First-principles data

(0 0 1) Pd$_{2}$GdSi surface in No. 62, 8.3 Å thick by SevenNet-0 (machine-learned potential) => surface energy σ 1.2 J m⁻²
(0001) Rh$_{3}$Ta surface in No. 166, 11.0 Å thick by GGA-PBEsol => surface energy σ 2.7 J m⁻²
B19 VPt in Pmma, (001) surface, 9.5 Å film by MACE-MPA-0 (machine-learned potential) => surface energy σ 1.8 J m⁻²
(1 1 0) Ga$_{2}$ZnIr$_{3}$ surface in No. 123, 6.4 Å thick by r²SCAN+SOC (remark: doubtful: it includes the strain energy of another functional's geometry) => surface energy σ 1.8 J m⁻²
(11$\bar{2}$0) Hf$_{2}$CSb surface in No. 166, 8.5 Å thick by PET-MAD-S 1.6 (machine-learned potential) => surface energy σ 2.0 J m⁻²
RbKMnF6 in F-43m, (110) surface, 8.8 Å film by vdW-DF-C09 (remark: doubtful: it includes the strain energy of another functional's geometry) => surface energy σ 0.3 J m⁻²
(1 0 0) NbTiO$_{4}$ surface in No. 51, 5.8 Å thick by GGA-PBEsol => surface energy σ 0.2 J m⁻²
(10$\bar{1}$0) ScLa$_{2}$ surface in No. 155, 3.6 Å thick by LDA (remark: doubtful: it includes the strain energy of another functional's geometry) => surface energy σ 1.1 J m⁻²
(1 0 0) Ag$_{2}$Au$_{5}$ surface in No. 15, 12.8 Å thick by EAM (force field) => surface energy σ 1.3 J m⁻²
(3 1 1) Ir$_{2}$Si surface in No. 225, 11.8 Å thick by PET-OMAD-S (machine-learned potential) => surface energy σ 2.5 J m⁻²
(0 0 1) RuTa$_{2}$ surface in No. 139, 4.8 Å thick by vdW-DF2 (remark: doubtful: it includes the strain energy of another functional's geometry) => surface energy σ 3.1 J m⁻²
(11$\bar{2}$0) HgK$_{4}$P$_{2}$ surface in No. 166, 8.4 Å thick by r²SCAN => surface energy σ 0.3 J m⁻²
Rb2YScS4 in P-3m1, (11-20) surface, 3.9 Å film by GGA-PBEsol => surface energy σ 0.4 J m⁻²
(11$\bar{2}$0) Ga$_{2}$In$_{2}$N$_{3}$As surface in No. 160, 7.1 Å thick by PET-OMat-S (machine-learned potential) => surface energy σ 0.7 J m⁻²
(1 0 0) InSrP surface in No. 129, 8.6 Å thick by r²SCAN => surface energy σ 0.8 J m⁻²
(1 0 0) Ni$_{2}$PtCo surface in No. 139, 7.2 Å thick by EAM (force field) => surface energy σ 2.3 J m⁻²
(11$\bar{2}$0) Cu$_{2}$Pt$_{2}$Co surface in No. 160, 5.3 Å thick by MACE-MPA-0 (machine-learned potential) => surface energy σ 1.8 J m⁻²
Sc3Hf2ZrN6 in C2/m, (010) surface, 4.8 Å film by TM (remark: doubtful: it includes the strain energy of another functional's geometry) => surface energy σ 3.4 J m⁻²
(1 0 0) Ag$_{2}$YbSi$_{2}$ surface in No. 139, 6.2 Å thick by HSE (remark: doubtful: it includes the strain energy of another functional's geometry) => surface energy σ 1.2 J m⁻²
TiPt2Cu in I4/mmm, (100) surface, 7.8 Å film by MACE-MPA-0 (machine-learned potential) => surface energy σ 2.0 J m⁻²
MgZn3Te4 in P3m1, (11-20) surface, 8.7 Å film by r²SCAN => surface energy σ 0.3 J m⁻²
(11$\bar{2}$0) GaAgSc surface in No. 194, 8.9 Å thick by GAM (remark: doubtful: it includes the strain energy of another functional's geometry) => surface energy σ 1.1 J m⁻²
(1 0 0) FeRu$_{2}$V$_{5}$ surface in No. 139, 4.1 Å thick by r²SCAN => surface energy σ 2.8 J m⁻²
(1 0 1) La$_{4}$Ba$_{2}$Sb$_{3}$O$_{2}$ surface in No. 139, 9.7 Å thick by WC => surface energy σ 0.9 J m⁻²
(10$\bar{1}$1) Al$_{4}$Ag$_{3}$ surface in No. 166, 7.6 Å thick by EAM (force field) => surface energy σ 1.1 J m⁻²
FrKI2 in R-3m, (10-10) surface, 9.0 Å film by r²SCAN+SOC (remark: doubtful: it includes the strain energy of another functional's geometry) => surface energy σ 0.2 J m⁻²
MoCo3Al2 in P4/mmm, (110) surface, 5.8 Å film by MACE-MPA-0 (machine-learned potential) => surface energy σ 2.3 J m⁻²
RuCoNi2 in R-3m, (11-20) surface, 3.8 Å film by GGA-PBEsol => surface energy σ 2.8 J m⁻²
YScInN3 in Pmmn, (010) surface, 9.4 Å film by PET-OMat-S (machine-learned potential) => surface energy σ 0.8 J m⁻²
(11$\bar{2}$0) Cu$_{2}$BaSe$_{2}$ surface in No. 164, 10.4 Å thick by LDA (remark: doubtful: it includes the strain energy of another functional's geometry) => surface energy σ 0.4 J m⁻²
(10$\bar{1}$0) Ag$_{3}$Y$_{3}$Si$_{2}$Ge surface in No. 189, 12.1 Å thick by MACE-MPA-0 (machine-learned potential) => surface energy σ 1.4 J m⁻²
(1 1 0) AlIrTcTa surface in No. 216, 13.1 Å thick by rev-vdW-DF2 (remark: doubtful: it includes the strain energy of another functional's geometry) => surface energy σ 2.9 J m⁻²